First-principles data

Q: What does HSEsol give for AgAl4 (R-3m) (-1% uniaxial strain along [11-20])?
A: The V/N is 16 Å³ per atom.

Q: What does DD-r²SCANH give for ZnS (R3m) (+4.5% biaxial strain in the (0001) plane, other dimensions held)?
A: The calculated lowest direct band-gap energy E_dir is 3.345 eV.
When unstrained ZnS (β, zincblende, F-43m) is measured, the band gap is 3.84 eV.

Q: What does r²SCAN give for LuSb2O4Cl (P4/mmm) (+0.8% biaxial strain in the (100) plane) (remark: doubtful: two programs disagree under PBEsol)?
A: The calculated VBM–CBM gap is 1.3 eV.

Task: estimate the GGA-PBEsol result for RaBaSrSe3 (C2/m) (remark: doubtful: it relaxed to a cell whose proportions differ from the given one's by over 8%).
Answer: V/N 34 Å³ per atom

Task: estimate the vdW-DF3-opt2 result for NbV2C (Cmcm).
Answer: enthalpy of formation -0.4 eV/atom

Q: What does LDA give for Sn2RuIrCa (I-4m2) (remark: without LO-TO splitting)?
A: The top zone-centre optical mode is 249 cm-1.

Task: estimate the r²SCAN result for YCuSrSe3 (P21/m).
Answer: me* 0.51 m_e

Task: estimate the HSE result for NbTaN (P4/nmm) (remark: without LO-TO splitting).
Answer: top zone-centre optical mode 591 cm-1

Task: estimate the r²SCAN result for OsThH6 (R-3m) (remark: without LO-TO splitting).
Answer: top zone-centre optical mode 2121 cm-1

Task: estimate the AM05 result for ZnLi4N2 (R-3m).
Answer: V/N 10 Å³ per atom

Q: What does r²SCAN give for MoLuN3 (Cmcm) (on the lattice of BiMoN3)?
A: The lowest ω_opt(Γ) (< 0 if imaginary) is 55.33 cm-1.

Q: What does MS2 give for AuCs2H5 (I4mm)?
A: The enthalpy of formation is -0.2 eV/atom.

Task: estimate the HSE result for LaRu2Al2 (I4/mmm) (on the lattice of LaRu2Ga2).
Answer: density of states within about 0.2 eV of the Fermi energy 0.318 states/eV per atom

Q: What does GGA-PBEsol give for La2TiNbGe2 (P-4m2)?
A: The V/N is 22 Å³ per atom.

Task: estimate the r²SCAN result for CaKCsH4 (I4mm).
Answer: lowest ω_opt(Γ) (< 0 if imaginary) 59.81 cm-1, orientationally averaged electronic relative permittivity εr,∞ 2.881, static refractive index n(0) averaged over directions 1.697 and birefringence (ne − no) -0.016

Q: What does HSE give for Rb2CdF2Cl2 (I4/mmm)?
A: The bulk modulus K is 25 GPa.